According to LDA, anatase TiO2 with 1 Si for Ti in 8 formula units ((101) film at +2% biaxial strain, space group Cm, the ideal anatase cell's axes) (remark: not checked against measurements) has an a-axis length of 3.659 Å, a lattice constant b of 3.775 Å, a lattice constant c of 9.535 Å, a volume per f.u. of 32.91 Å³ and a maximum deviation of the cell angles from 90° of 1.6 degrees.
At the r2SCAN+rVV10 with HSE06 band edges level, Ge-site Zr in alpha-GeTe (chemical potentials referenced to the elemental phases) (remark: not checked against measurements) shows a midgap formation energy of -1.03 eV and a most stable charge state with the Fermi level at midgap of 2 e.
According to PBEsol, the band of the bend of H bonded to two Si (one mode per cell) at the reacting site after the step SiH3* → SiH* + H2(g) (at two bonded surface atoms (Ge-SiH3 and Ge-H)) on Si(110) with adsorbed H covering the rest of the surface (supercell cross-section 1.3 nm²) (remark: not checked against measurements; the product may have lower forms) has a surface-normal component of the infrared intensity per cell of 2.1 km/mol.
At the scalar-relativistic MP2 level, a two-atom system of uncharged Ti and Ru in free space (lowest electronic state found, relative to the separated-atom limit) (remark: not checked against measurements; far from CCSD(T), as second order isn't enough) shows an interatomic potential at 1.2 Å of 26.39 eV and an interatomic potential at 1.6 Å of -8.183 eV.
At the r2SCAN+rVV10 level, TiCl4 over Mo(110) half covered by a (2×1) O adlayer in threefold hollows (coverage 0.89 per nm², reacted: split into TiCl2 (on Mo and O) and 2 × Cl (on Mo), 2 Ti-Cl bonds opened) (remark: not checked against measurements; other products may be lower) shows a reactive adsorption energy relative to the gas-phase molecule (negative = exothermic) of -3.24 eV.
According to RPBE, Au-site C in Al2 Au1 (Fm-3m) (remark: not checked against measurements) has a formation energy relative to the most stable C site in the extreme Au-rich limit, where a native defect has zero formation energy of 0.60 eV, a formation energy relative to the most stable C site in the extreme Al-rich limit, where a native defect has zero formation energy of 0.00 eV and a formation energy relative to the most stable C site, at the midpoint of the chemical potential range of 0.00 eV.
According to rev-vdW-DF2, substitutional N at the Si site 3.3 Å below the Ni/Si-terminated NiSi(010) surface (lattice constants ordered b < a < c) (remark: this method missed its lab check on pure metals) has a ΔE_sub (N from NH3(g) − 3/2 H2(g), Si to Si(s)) of 3.66 eV and an energy of the impurity at this site relative to the same kind of site 5.0 Å deep (negative means more stable here) of -0.06 eV.
According to r2SCAN, Mg-doped polar orthorhombic HfO2 (Pca2₁) with Mg on 3.12% of cation sites and charge-compensating vacancies on 1.56% of O sites (film constrained in plane to the (001) net of the polar phase, biaxially strained by -3%, own lowest-energy orientation, alloy modeled by one Hf31MgO63 SQS) (remark: not checked against measurements) has a shortest axis of the pseudocubic unit cell of 4.877 Å, an intermediate-length cell edge in the pseudocubic setting of 5.082 Å and a longest pseudocubic lattice parameter of 5.297 Å.
At the scalar-relativistic r2SCAN level, a two-atom system of uncharged Kr and Ba in free space (lowest-energy state found, separate α and β spatial orbitals) shows a ⟨S²⟩(R = 0.8 Å) of 0.00, a ⟨S²⟩(R = 0.9 Å) of 0.00, a ⟨S²⟩(R = 1 Å) of 0.00, a ⟨S²⟩(R = 1.1 Å) of 0.00, a ⟨S²⟩(R = 1.2 Å) of 2.01 and a ⟨S²⟩(R = 1.3 Å) of 1.00.
According to harmonic transition-state theory on RPBE//rev-vdW-DF2, CH3C(CH2)NC(CH3)N* → CH3C(CH)NC(CH3)N* + H* on Al/Ni-terminated NiAl(110) has a 200 °C forward rate constant, log10(k/s⁻¹) of 1.7, a 300 °C forward rate constant, log10(k/s⁻¹) of 3.5, a 400 °C forward rate constant, log10(k/s⁻¹) of 4.7 and a log10 of the reverse rate constant in s⁻¹ at 300 °C, per site at unit coverages of 6.9.
At the B3LYP-D4/C-PCM with no outer waters level, the [Mn(HO2)2(H2O2)(OH)(H2O)2] species in an aqueous medium (octahedral, quintet, ligand bound by 2 O and 1 OH, protonated at O ×3 and coordinated O; ligand, in any protonation state: peroxide) shows a shortest Mn–O(ligand) bond length of 1.895 Å, a longest bond length from Mn to the ligand's O of 1.917 Å, a bond length from Mn to the ligand's OH of 2.516 Å, a bond length R(Mn–OH) of 1.895 Å, a shortest manganese–water bond length of 2.040 Å and a d_max(Mn–OH2) of 2.258 Å.
At the PBEsol level, (Y, F) co-doped anatase TiO2 (2 Y_Ti + 2 F_O in 8 f.u.) (space group P-1, lowest-energy configuration sampled, fully relaxed at zero pressure, a ≤ b in the parent anatase frame) (remark: the same calculation in r2SCAN+rVV10 missed its lab check; the anatase cell is partly reconstructed) shows a soft-mode frequency along the a axis of 92 cm^-1, a soft-mode frequency ωs in the b direction of 82 cm^-1, a polar soft-mode frequency ωSM along c of 142 cm^-1, a fraction of the a-axis ionic permittivity due to the soft mode of 0.25, a relative weight of the soft mode in the phonon part of the permittivity (E ∥ b) of 0.35 and a c-axis soft-mode contribution normalized to the c-axis ionic dielectric constant of 0.13.
According to transition-state theory on ωB97M-V//r2SCAN+rVV10, tricarbonyl(trimethylenemethane)ruthenium adsorbed on a full inhibitor layer of aniline (bound by aniline + OH* → C6H6N* + H2O; 2.3 per nm²), less one molecule per cell, on hydroxylated m-ZrO2(-111) with 4.5 bridging OH/nm² (lateral cell area 1.33 nm², under 10 Pa of gas) (remark: not checked against measurements; with estimated vibrations) has a log10 of the equilibrium fractional coverage by the intact molecule at 250 °C, ignoring reactions of -2.8.
According to r2SCAN, Al on Ni's site in Ni2Si (Pnma) (the 4c Ni site whose nearest neighbor is Si at 2.29 Å) has an Ω_rel (supercell size: 192 sites) of 5.2 Å³, a shortest defect–Si distance of 2.47 Å, an off-center displacement of the Al defect atom of 0.07 Å and a Bader charge of the Al defect atom of 2.17 e.
According to detailed balance with unit sticking on RPBE//rev-vdW-DF2, Al(C2H5)Cl2 on the Al/Rh-terminated (110) surface of RhAl (remark: the same calculation in rev-vdW-DF2 missed its lab check on binding energies) has a log10 k_des (s⁻¹) at 200 °C of 9.9, a log10 k_des (s⁻¹) at 300 °C of 11.2 and a log10 k_des (s⁻¹) at 400 °C of 12.0.
At the ωB97M-V//ωB97X-D3(BJ) level, the dissociative attachment process e + FeBr2(CO)4 → Br⁻ + FeBr(CO)4 in the gas phase (remark: not checked against measurements) shows a thermochemical reaction threshold ΔE(0 K) of -1.02 eV.
At the optB88-vdW//r2SCAN+rVV10 level, the reaction SiH2(NEt2)2 → SiH(NEt2)2* + H* (SiH2(NEt2)2 = bis(diethylamino)silane) on clean (111) facet of Cu (simulation cell cross-section 1.48 nm²) (remark: r2SCAN+rVV10 missed its lab check on barriers) shows an activation energy from the adsorbed state of 0.11 eV and an apparent activation energy relative to the separated reactants of -1.08 eV.
At the LAK on r2SCAN geometries level, an O atom (bonded to 2 In and 1 Ga; 2.67 Å from the defect) at interstitial H (charge -1; as H on metal; nearest metals Ga at 1.5 Å, Ga at 2.5 Å, In at 2.6 Å, In at 3.0 Å and In at 3.1 Å) in amorphous In-Ga-Zn oxide (In:Ga:Zn = 2:2:1) (remark: such values missed their lab check; a learned potential made the glass; usually not the lowest form at this charge; includes a lasting rearrangement of the glass) shows an electric quadrupole coupling constant C_Q of the O-17 nucleus of 4.29 MHz.
According to HSE06//r2SCAN+rVV10, the reaction O(surface) + Br2(g) → 2 Br(surface) + 1/2 O2(g) on rearranged form of bare monoclinic HfO2(001), after replacing 2.8 O per nm² by 2 Br each (1.05 nm² cell) (remark: not checked against measurements; a rebuilt layer, which a real surface needn't reach) has a mean reaction energy between zero coverage and this coverage of -0.03 eV.
According to HSE06 (relaxed in HSE06), N on O's site in amorphous In-Ga-Zn oxide (In:Ga:Zn = 10:1:1) (at an O site originally bonded to In at 2.09 Å, In at 2.15 Å, In at 2.18 Å, Fermi level at the conduction band minimum, against ½N2 and ½O2) (remark: a learned potential made the glass; not checked against measurements, and a related check on crystals missed; one site in one model) has a formation energy in charge state +1 of 5.13 eV, a formation energy in charge state 0 of 4.52 eV and a formation energy in charge state -1 of 4.24 eV.
According to r2SCAN+rVV10, TiCl4 on Ge(100)-(2×1) where every dimer carries one OH on one atom and one H on the other, the OH always on the same side of the row (adsorbed as the whole molecule, 0.78 per square nanometre) has a distortion energy of the surface on adsorption of 0.21 eV, an energy cost of distorting the adsorbate from its free geometry to its adsorbed geometry of 0.67 eV, an interaction energy between the deformed adsorbate and the deformed surface of -2.08 eV, a nonlocal correlation contribution to the adsorption energy (dispersion) of -0.42 eV, a change in vibrational zero-point energy (ZPE) due to adsorption of 0.02 eV and a highest harmonic wavenumber of the adsorbate of 457 cm^-1.
At the HSE06 level, N-site Si in hexagonal GaN (overall spin moment 0 μB when the defect charge is +3, 1 μB when it is +2) (remark: it has rearranged away from the named sites; one charge is never the lowest (negative U); the same atoms are lower as another defect; from an extrapolated curve; such barriers missed their lab check, and real ones can be far lower) shows a ΔEb for electron capture, q = +3 (classical, from potential energy curves along the configuration coordinate) of 0.50 eV.
At the ωB97X-D3(BJ) level, gaseous Zn(CH2tBu)Cl⁻ (doublet, anion of: chloro(neopentyl)zinc) shows a distance from the zinc centre to a ligand carbon atom of 2.047 Å, a r(Zn-Cl) of 2.321 Å and a C–Zn–Cl angle of 121 degrees.
According to RPBE, the N-doped (10-12)[1-210] symmetric tilt GB in hcp Ru (Γ = 1/0.69 atoms/nm²) (remark: only its sign in r2SCAN was checked against measurements) has a solute-induced change in the work of separation per solute atom in the Rice-Wang model, lowest-energy site on either fracture surface (negative = embrittling) of -1.81 eV.